Hf-Zr-Nb-Sn compound HfZrNb2Sn2 in #107 by PBEsol+DMFT => maximum long-time d-shell magnetic moment in the paramagnetic phase 0.116 μ_B, largest instantaneous d-electron local moment 1.725 μ_B, quasiparticle mass enhancement 1.062
1T-VS2 in P-3m1 by PBEsol+DMFT => maximum long-time d-shell magnetic moment in the paramagnetic phase 0.471 μ_B, largest instantaneous d-electron local moment 1.853 μ_B
CaNi2P2O8 in #148, neutral O vacancy (3-fold site), 52-atom cell by PBEsol+DMFT => maximum long-time d-shell magnetic moment in the paramagnetic phase 1.882 μ_B, largest instantaneous d-electron local moment 1.914 μ_B
W2Cr2CN3 in P-6m2, neutral C vacancy, 32-atom cell by PBEsol+DMFT => maximum long-time d-shell magnetic moment in the paramagnetic phase 0.392 μ_B, largest instantaneous d-electron local moment 2.016 μ_B